Formula & Symmetry & Case & Method & Remark & Result & observed \\
\hline
Mg$_{3}$Y$_{3}$CuSi$_{2}$ & P$\bar{6}$2m, No. 189 & - & HSEsol & - & theoretical bandgap 0.00 eV & - \\
Y$_{2}$S$_{2}$Se & Immm, No. 71 & +6.75% shear strain between [010] and [100] & DD-r²SCANH & - & theoretical minimum direct energy gap 3.470 eV & - \\
GdCo$_{3}$Pt$_{2}$ & P6/mmm, No. 191 & - & r2SCAN & - & density of states within about 0.4 eV of the Fermi energy 0.787 states/eV per atom; spin polarization around the Fermi energy -58.94 %; largest normal-mode wavenumber at the simulation cell's Brillouin-zone center 248.8 1/cm; largest single-site spin moment (m$_{max}$) 6.923 μB & - \\
NiAgTe & P4/nmm, No. 129 & - & PBEsol & - & volume 17.9 Å3/atom & - \\
ordered GaP$_{0.4}$Sb$_{0.6}$ & R3m, No. 160 & - & GAM & - & ΔH$_{f}$ -0.15 eV atom⁻¹ & - \\
LiNbO3-type magnesium titanate & R3c, No. 161 & - & PBEsol+DMFT & - & theoretical bandgap 4.79 eV & MgTiO3 (geikielite, R-3): band gap = 3.7 eV \\
Mg$_{2}$ScAl$_{3}$O$_{8}$ & R$\bar{3}$m, No. 166 & - & LAK & doubtful: it includes the strain energy of another functional's geometry & ΔH$_{f}$ -3.33 eV atom⁻¹ & - \\
MgCd$_{3}$S$_{3}$Te & Pmn2$_{1}$, No. 31 & - & LDA & doubtful: it includes the strain energy of another functional's geometry & ΔH$_{f}$ -0.76 eV atom⁻¹ & - \\
Na$_{2}$ZrCl$_{6}$ (sodium hexachlorozirconate) & I4/m, No. 87 & - & PET-MAD-S 1.6 (machine-learned potential) & - & ΔH$_{f}$ -2.10 eV atom⁻¹ & Na2ZrCl6 (P-3m1): formation enthalpy = -1835 kJ/mol, or -2.113 eV/atom (298 K) \\
Pb$_{6}$HgSe$_{7}$ & I4/mmm, No. 139 & - & optB88-vdW & - & density of states within about 0.4 eV of the Fermi energy 0.140 states/eV per atom & - \\
CdCN$_{2}$ (cadmium cyanamide) & R$\bar{3}$m, No. 166 & +3% biaxial strain in the (11-20) plane, other dimensions held & PET-OMat-S (machine-learned potential) & - & elastic strain energy 16.70 meV atom⁻¹; average of the two in-plane principal stresses (tension taken as positive) 6.018 GPa & - \\
Ti$_{3}$Ta$_{2}$NbCu$_{3}$Ru$_{3}$ & Cmm2, No. 35 & - & r²SCAN+rVV10 & - & volume 14.7 Å3/atom & - \\